DFT results

Q: What does RPBE give for KNaSe [F-43m, #216] (remark: doubtful: it includes the strain energy of another functional's geometry)?
A: The energy of mixing from K2Se and Na2Se in the Fm-3m structure is 51.36 meV/atom.